* gaseous RhH(PF3)2, name: hydridobis(trifluorophosphine)rhodium: binary-encounter-Bethe (BEB) theory on Hartree-Fock orbitals with an ωB97M-V threshold (remark: not checked against measurements; Hartree-Fock's electronic state may differ from DFT's) total electron-impact ionization cross section at 70 eV 14.8 Å², total electron-impact ionization cross section at 100 eV 15.6 Å², total electron-impact ionization cross section at 200 eV 13.9 Å², total electron-impact ionization cross section at 500 eV 9.04 Å², total electron-impact ionization cross section at 1000 eV 5.71 Å²
* ZrO₂ (polar orthorhombic, No. 29) doped with Lu and Ta on 6.25% and 6.25% of the cation sites respectively, σ = 0, Zr₂₈Lu₂Ta₂O₆₄ SQS (one configuration), homogeneous P reversal through P4_2/nmc: PBEsol (remark: the same calculation in r2SCAN+rVV10 missed its lab check; probably an upper bound; real films switch at far lower fields) intrinsic coercive field from the path's steepest slope (forward) 11.4 MV/cm, intrinsic coercive field from the path's steepest slope (backward) 10.3 MV/cm
* amorphous In-Ga-Zn-O (In:Ga:Zn = 5:1:3), In atom (bonded to 6 O; 3.88 Å from the defect) at an O vacancy (charge +2; the missing O was bonded to 2 In and 1 Zn; nearest metals Zn at 2.2 Å, In at 2.3 Å, In at 2.7 Å, Zn at 3.2 Å and In at 3.3 Å): HSE06 on r²SCAN geometries (remark: such values missed their lab check, which had only other elements; a learned potential made the glass) quadrupole coupling C_Q of ¹¹⁵In 232 MHz
* Co(CO)₃(NO) adsorbed on the CO-precovered Si-terminated CoSi₂(111) surface (3.6 CO/nm²), 1.12 nm² of surface per periodic cell: rev-vdW-DF2 (remark: this method missed its lab check on clean surfaces) adsorption energy (negative if bound) -0.44 eV, change in adsorption energy from the clean surface (positive if weaker) -0.05 eV